Computed values

| formula | space group | system | method | result |
|---|---|---|---|---|
| Pt2CuAl | P4/mmm | - | PW91 | DOS near E$_F$ (about ±0.4 eV) 0.217 states/eV per atom |
| YAlSi | Cmcm, no. 63 | neutral aluminum on the yttrium site (Al$_{\mathrm{Y}}$), 36-site supercell, all Δμ = 0 relative to the elemental phases | PET-OMat-S (machine-learned potential) | formation energy E$_f$ 2.95 eV |
| CdI2-type MgI$_2$ | - | nanosheet, 1-layer slab | HSE06@PBE | electron affinity 2.38 eV |
| G-phase V$_6$Ni$_{16}$Si$_7$ | - | neutral vacancy on the silicon sublattice (v$_{\mathrm{Si}}$) (site 2 of 2), simulation box of 29 atoms | DFT (PBE) | DOS near E$_F$ (about ±0.4 eV) 0.949 states/eV per atom; spin polarization ratio near the Fermi energy 21.14 %; total spin moment m$_s$ of the cell 6.295 μ_B; max. atomic spin moment m$_s$ 0.762 μ_B |